Calculated properties

AM05 run on orthorhombic RhGe, neutral Ge-on-Rh antisite (Ge(Rh)), 32-atom cell, Ge-rich (remark: doubtful: it includes the strain energy of another functional's geometry) finished: formation energy = 0.40 eV
DFT-PBE run on B2 AlRh(110), 8.5 Å film finished: surface energy = 1.78 J/m2